DFT results

1. LaRuNiAs2 (space group P4/nmm): PET-OMat-S (machine-learned potential) bulk modulus 128 GPa
2. InGa6P2N2Sb3 (space group Cm): PET-OMat-S (machine-learned potential) bulk modulus 62 GPa
3. lithium zinc germanate (space group Pmn2_1): MACE-MPA-0 (machine-learned potential) bulk modulus 87 GPa
4. La2Rh2Au (space group P2/m): r2SCAN bulk modulus 84 GPa
5. La2Pt2Si3Ge (space group Amm2): r2SCAN bulk modulus 119 GPa
6. Cs2MgBr4 (space group I4/mmm): PBEsol bulk modulus 17 GPa
7. YSc3Al2N6 (space group Cm): PBEsol bulk modulus 207 GPa
8. Nb2VWC3 (space group R3m): PET-MAD-S 1.6 (machine-learned potential) bulk modulus 235 GPa
9. La2Y2PtCu3 (space group Pmm2): PBEsol bulk modulus 71 GPa
10. LiAl2Pt3Pd6 (space group C2/m): r2SCAN bulk modulus 183 GPa
11. La2Zn2CdGa2 (space group C2/m): r2SCAN bulk modulus 64 GPa
12. TiSiC2 (space group R3m): PET-MAD-S 1.6+D3(BJ) (machine-learned potential) bulk modulus 189 GPa
13. Na3SeH (space group Pm-3m): MACE-MPA-0 (machine-learned potential) bulk modulus 20 GPa
14. NaAgTe2O7 (space group Imma): SevenNet-0 (machine-learned potential) bulk modulus 95 GPa
15. MgLaAg2 (space group P6_3/mmc): PBEsol bulk modulus 64 GPa
16. Y2NiGe2 (space group C2/m): PET-OMat-S (machine-learned potential) bulk modulus 90 GPa
17. Hf8Ti4OsRu3 (space group I4/mmm): SevenNet-l3i5 (machine-learned potential) bulk modulus 141 GPa
18. Co2NiPd5 (space group P2/m): EAM (force field) bulk modulus 188 GPa
19. InBiS (space group C2/m): rVV10 bulk modulus 19 GPa
20. CsTlTe (space group P3m1): PET-MAD-S 1.6 (machine-learned potential) bulk modulus 14 GPa
21. SrFe2ZrO6 (space group Pmn2_1): rigid-ion Morse (force field) (remark: not the ground state) bulk modulus 177 GPa
22. Sc2Ti6AsP3 (space group Amm2): PET-OMAD-S (machine-learned potential) bulk modulus 129 GPa
23. Mg4Rh8Al3Si (space group Pm-3m): MACE-MPA-0 (machine-learned potential) bulk modulus 162 GPa
24. MnCoO4 (space group C2/m): rVV10 (remark: doubtful) bulk modulus 79 GPa
25. Cs2PtIClBr2 (space group Pm): r2SCAN bulk modulus 9 GPa
26. Sc4In3AlN8 (space group R3m): MACE-MPA-0 (machine-learned potential) bulk modulus 190 GPa
27. CuCdGaS3 (space group Cm): PET-OMat-S (machine-learned potential) bulk modulus 63 GPa
28. Cu2CdSiSe2Te2 (space group Fmm2): MACE-MPA-0 (machine-learned potential) bulk modulus 49 GPa
29. Mg8Ru4Al3In (space group Imm2): PET-OMat-S (machine-learned potential) bulk modulus 82 GPa
30. Ag2Au6Ga2Sb (space group Cm): MACE-MPA-0 (machine-learned potential) bulk modulus 81 GPa
31. ScPt4Au (space group F-43m): MACE-MPA-0 (machine-learned potential) bulk modulus 173 GPa
32. Mg4Ga2N (space group I41/amd): PET-OMAD-S (machine-learned potential) bulk modulus 64 GPa